When Dy2Fe2PtSi5 (Ibam, no. 72) is calculated with PBE, the lattice constant a is 9.524 Å, the lattice constant b is 11.85 Å and the lattice constant c is 5.519 Å.